Rb3WO3F3 (space group R3, rhombohedral), sulfur-on-oxygen substitution (SO), substitution level 1/9 by r²SCAN => substitution energy E_sub 2.47 eV